## InSe (indium monoselenide) (#92)
DD-RSH-CAM results
threshold energy for strong absorption (10 per micrometer): 2.617 eV
reflectance at 589 nm: 23.93 %
index of refraction n for 589 nm light: 2.915
extinction coefficient k at 589 nm: 0.000
index of refraction n for 193 nm light: 1.562
extinction coefficient k at 193 nm: 1.699

## CdMg3Se4 (Pmm2)
DFT-r2SCAN results
threshold energy for strong absorption (10 per micrometer): 3.654 eV
reflectance at 589 nm: 16.30 %
index of refraction n for 589 nm light: 2.354
extinction coefficient k at 589 nm: 0.000
index of refraction n for 193 nm light: 1.952
extinction coefficient k at 193 nm: 1.670